Computed values

single Pd adatom at a close-packed step of fcc Co(100) / transition-state theory on r²SCAN+rVV10 with RPBE's prefactor (remark: this method missed its lab check on barriers) / terrace diffusion hop rate per path at 25 °C: 110 s⁻¹ / terrace diffusion hop rate per path at 100 °C: 13000 s⁻¹ / terrace diffusion hop rate per path at 250 °C: 3e+06 s⁻¹ / terrace diffusion hop rate per path at 400 °C: 6.1e+07 s⁻¹
isolated Ag(ads) at step B (triangular microfacet) of Pd(111) / transition-state theory on PBEsol (remark: the same calculation in r2SCAN+rVV10 missed its lab check on barriers; the program warned about an electronic state) / terrace diffusion hop rate per path at 25 °C: 5.1e+10 s⁻¹
a single In adatom at an A step (with a square microfacet) of Ru(0001) / transition-state theory on RPBE with PBEsol's prefactor (remark: the same calculation in r2SCAN+rVV10 missed its lab check on barriers; only a scale, as the barrier is under 3 kT) / terrace diffusion hop rate per path at 25 °C: 9.9e+10 s⁻¹ / terrace diffusion hop rate per path at 100 °C: 1.7e+11 s⁻¹ / terrace diffusion hop rate per path at 250 °C: 2.9e+11 s⁻¹ / terrace diffusion hop rate per path at 400 °C: 4.1e+11 s⁻¹
single adatom of Hf at a step of type A (square microfacet) on Cu(111) / transition-state theory on RPBE with r²SCAN+rVV10's prefactor (remark: the same calculation in r2SCAN+rVV10 missed its lab check on barriers; the adatom is metastable, as it's lower once it enters or rearranges the surface; only a scale, as the barrier is under 3 kT) / terrace diffusion hop rate per path at 25 °C: 1.4e+11 s⁻¹ / terrace diffusion hop rate per path at 100 °C: 2.3e+11 s⁻¹ / terrace diffusion hop rate per path at 250 °C: 3.8e+11 s⁻¹ / terrace diffusion hop rate per path at 400 °C: 5.1e+11 s⁻¹